BaSrSb2O6 [No. 8]
functional: LDA
electron band mass: 0.31 mₑ

CsGeO6Cl [No. 149]
functional: vdW-DF3-opt2
electron band mass: 0.69 mₑ

calcium squarate [No. 141], -1.6% uniaxial strain along [100]
functional: r²SCAN
electron band mass: 2.01 mₑ

CsMg3ZnPAs2 [No. 25], -0.5% biaxial strain in the (010) plane
functional: PBEsol
electron band mass: 0.29 mₑ

Mg2PbZnS4 [P3m1], on the lattice of Mg2HgZnS4
functional: r²SCAN
electron band mass: 0.66 mₑ

InGaSSe [Pmn21], -2% biaxial strain in the (001) plane
functional: LDA
remark: doubtful: it relaxed to a cell whose proportions differ from the given one's by over 8%
electron band mass: 0.18 mₑ

Mg2CdHgTe4 [No. 82], -1.5% biaxial strain in the (001) plane
functional: PBEsol
electron band mass: 0.11 mₑ

NaLaZr2O6 [No. 146]
functional: PBEsol
electron band mass: 1.96 mₑ